Simulation summary

Crystal	Symmetry	System	Theory	Result
HfZrNbS6	P312	sheet, 2 layers	HSEsol	N(E) within ~0.2 eV of EF 0.392 states/eV per atom
LaAg2Zn	R-3m	-	r2SCAN	N(E) within ~0.2 eV of EF 0.699 states/eV per atom; Fermi velocity averaged over the Fermi surface 4.877 10⁵ m/s
Pt2NiAl4	R-3m	(10-10) slab, 6.0 Å thick	HSE06	N(E) within ~0.2 eV of EF 0.296 states/eV per atom
La2PdAs	Cmcm	(001) slab, 8.7 Å thick	r2SCAN	N(E) within ~0.2 eV of EF 0.804 states/eV per atom